Calculated properties

## amorphous SiO2 surface at a coverage of 4.1 OH per nm², surface O atom (bonded to Si, and to Hf of the adsorbate; level with the adsorbate-free surface's top heavy atom) beside the adsorbed product of the step (O)2HfCl2* + H2O → (O)2HfCl(OH)* + HCl (earlier: HfCl4 binds at O-H and loses Cl as HCl, then the grafted group loses Cl as HCl to another O-H), at a coverage of 0.69/nm²
r²SCAN+rVV10 results
remark: one small patch, and a learned potential made the glass; the surface is metastable, as it has a lower form; the product may have lower forms
bond distance R(O–Si): 1.60 Å
surface–adsorbate O–Hf bond length: 1.95 Å